When Sc2HfIr2 [P-3m1, trigonal] (+1.5% uniaxial strain parallel to [11-20]) is calculated with r2SCAN, the lowest zone-centre optic mode frequency (negative when imaginary) is 118.4 cm^-1.
We ran r2SCAN+D3(BJ) on BeZn4S3Te2 [R3m, rhombohedral] and found that its calculated electronic band gap is 0.98 eV.